Simulation summary

r²SCAN+rVV10 predicts that the 119Sn Mössbauer spectrum of BaSn3Sb4 (Pnma) has an average isomer shift relative to CaSnO₃ or SnO₂ of 2.54 mm/s.
r²SCAN+rVV10 predicts that the 119Sn nuclear gamma resonance (NGR) spectrum of MgSn₃Te₄ (P4/mmm) has an average isomer shift relative to CaSnO₃ or SnO₂ of 3.50 mm/s.
r2SCAN meta-GGA gives the 119Sn nuclear gamma resonance (NGR) spectrum of O₁₂P₃Sn₄ (R3c) an average isomer shift relative to CaSnO₃ or SnO₂ of 2.56 mm/s.
r2SCAN meta-GGA gives the 119Sn nuclear gamma resonance (NGR) spectrum of Sn₃Ti₂ (Cmce) an average isomer shift relative to CaSnO₃ or SnO₂ of 2.10 mm/s.
r2SCAN meta-GGA predicts that the 119Sn nuclear gamma resonance (NGR) spectrum of BiMg₄Sn₂ (P2₁/m) has an average isomer shift relative to CaSnO₃ or SnO₂ of 2.23 mm/s.
r2SCAN meta-GGA gives the 119Sn nuclear gamma resonance (NGR) spectrum of InNi₂Sn₂ (Pmmn) an average isomer shift relative to CaSnO₃ or SnO₂ of 1.80 mm/s.
r2SCAN meta-GGA predicts that the 119Sn Mössbauer spectrum of Sc7Sn3N2 (I4/mmm) has an average isomer shift relative to CaSnO₃ or SnO₂ of 1.71 mm/s.
r2SCAN meta-GGA predicts that the 119Sn Mössbauer spectrum of Sr3Pd2Sn4 (C2/m) has an average isomer shift relative to CaSnO₃ or SnO₂ of 2.07 mm/s.